- ordered MgSnP1.5Sb0.5 [C2]: r2SCAN Mg-site bond length averaged over the 4 nearest neighbours 2.614 Å
- AgCuMgSe2SiTe2 [C2]: HSE06 Mg-site bond length averaged over the 4 nearest neighbours 2.729 Å